Crystal, Symmetry, System, Method, Remark, Surface energy σ [J/m²]
AlFe3Mn2(010) slab, Cmmm, -, DFT (r2SCAN), -, 2.29
SnMgAg2Se4(001) slab, P-42m, -, DFT (r2SCAN), may be polar, 0.87
wurtzite-derived CdGeN2(110) slab, -, -, r2SCAN+rVV10, may be polar, 1.89
Au2I3Cl, P-1, (011) surface, r2SCAN+rVV10, -, 0.12
Hg3Gd(21-30) slab, P6_3/mmc, -, DFT (r2SCAN), -, 0.73
δ-SnAu(10-11) slab, P6_3/mmc, -, DFT (r2SCAN), -, 0.65
AgLiF3(111) slab, Cmmm, -, DFT (r2SCAN), -, 0.42
AlSe2H(100) slab, Pm, -, DFT (r2SCAN), may be polar, 0.19
PdSrLi3(101) slab, P2_1/m, -, DFT (r2SCAN), -, 0.49
eta-Cr3Nb3C(110) slab, -, without spin polarization, DFT (r2SCAN), -, 3.08
Mn3Al5, I4/mmm, (114) surface, DFT (r2SCAN), -, 1.32
rocksalt GaN(100) slab, -, -, DFT (r2SCAN), -, 1.10
ZnLa2Sb4(101) slab, P-4m2, -, r2SCAN+rVV10, -, 0.92
C6H14N4(021) slab, C2/c, -, r2SCAN+rVV10, -, 0.17
InBiTe2(10-17) slab, R-3m, -, r2SCAN+rVV10, -, 0.38
HfZnN2(10-11) slab, P3m1, -, DFT (r2SCAN), may be polar, 1.71